First-principles data

Sr5Ca2Sn3N2 in Cmmm, #65
functional: r2SCAN meta-GGA
plasma energy ħω_p: 1.20 eV
rms Fermi velocity ⟨v_F²⟩^(1/2): 3.77 ×10⁵ m/s
interconnect figure of merit ρλ: 142 ×10⁻¹⁶ Ω m²
minimum unscreened plasma frequency: 0.54 eV
maximum plasma frequency: 1.59 eV
ρ × λ (best axis): 83.2 ×10⁻¹⁶ Ω m²

PbTh(AsO4)2 in C2/m, #12
functional: r2SCAN meta-GGA
electron DOS effective mass: 1.2 m₀
CB effective density of states at 300 K: 3.3e+19 per cm³
splitting between the lowest and second-lowest conduction bands: 0.58 eV
valence-band hole effective mass: 2.4 m₀
m_h* (DOS): 4.0 m₀
hole effective density of states (Nv) at 300 K: 2e+20 per cm³

Pb2WO5 in C2/m, #12
functional: r2SCAN meta-GGA
B/G: 2.16
longitudinal wave velocity: 2.66 km/s
shear-wave speed c_s: 1.43 km/s
average sound velocity: 1.59 km/s
Debye temp.: 182 K
minimum phonon thermal conductivity: 0.45 W m-1 K-1

Mg3IrPt2 in Cmmm
functional: r2SCAN meta-GGA
Ir 5d PDOS at E_F (states/eV/Ir atom): 0.29
Pt 5d PDOS at E_F (states/eV/Pt atom): 0.12

K2MnP2S6 in P21/c, #14
functional: r2SCAN+rVV10
mean Bader basin volume V_Bader of K: 21.9 Å3
mean Bader basin volume V_Bader of Mn: 12.1 Å3
mean Bader basin volume V_Bader of P: 10.7 Å3
mean Bader basin volume V_Bader of S: 31.3 Å3

A-site-ordered perovskite NaCu3V4O12
functional: r2SCAN meta-GGA
B/G: 1.88
longitudinal wave velocity: 8.69 km/s
shear-wave speed c_s: 4.85 km/s
average sound velocity: 5.40 km/s
Debye temp.: 761 K
minimum phonon thermal conductivity: 2.3 W m-1 K-1

Ba2Cd2Sb3 in C2/m, #12
functional: r2SCAN+rVV10
bulk modulus: 39 GPa

Na4PoS in I41/amd, #141
functional: r2SCAN+rVV10
effective mass of holes in the a–b plane: 7.7 m₀
m_h* (∥ c): 3.5 m₀